Computed values

Task: estimate the result of a mean-field microkinetic model on rev-vdW-DF2 (worse than guessing on published processes) for [RhCl(PF₃)₂]2 + H₂ thermal ALD of Rh on an Rh(111) substrate (doses: 10 Pa for 2 s then 100 Pa for 10 s, with 5 s purges) (remark: this model missed its lab check).
Answer: high-temperature end of the ALD window for a scan from 50 to 400 °C 250 °C

Task: estimate the result of a mean-field microkinetic model on rev-vdW-DF2 (worse than guessing on published processes) for plasma-free ALD of Pt metal on Pt(111) with PtF₆ and cyclohexa-1,3-diene (doses: 10 Pa for 2 s then 100 Pa for 10 s, with 5 s purges, chd: 1,3-cyclohexadiene) (remark: this model missed its lab check; the precursor may go on decomposing, so the real window may end far lower; the film may be impure; by-products leave only because the model's crowding weakens their binding).
Answer: high-temperature end of the ALD window for a scan from 50 to 400 °C 125 °C

Q: What does a mean-field microkinetic model on r²SCAN+rVV10//rev-vdW-DF2 (worse than guessing on published processes) give for the Ir(hfac)(CO)₂/O₂/H₂ thermal ALD process for Ir on Ir(211) (doses: 10 Pa for 2 s then 100 Pa for 10 s then 100 Pa for 10 s, with 5 s purges, hfac: hexafluoroacetylacetonate) (remark: this model missed its lab check; every site acts as a step edge in the model; the precursor already loosens a ligand as it lands; the model has no sink for the precursor's carbon, so any that stays limits growth; no sign that the precursor is stable)?
A: The high-temperature end of the ALD window for a scan from 50 to 400 °C is 400 °C.

Q: What does a mean-field microkinetic model on rev-vdW-DF2 (worse than guessing on published processes) give for thermal atomic layer deposition of Ru on Ru(10-11) using RuCp2 and NH₃ (doses: 10 Pa for 2 s then 100 Pa for 10 s, with 5 s purges) (remark: this model missed its lab check; the model has no sink for the precursor's carbon, so any that stays limits growth; no sign that the precursor is stable; rests on which adsorbates are assumed to crowd each other; the precursor may go on decomposing, so the real window may end far lower; the film may be impure)?
A: The high-temperature end of the ALD window for a scan from 50 to 400 °C is 400 °C.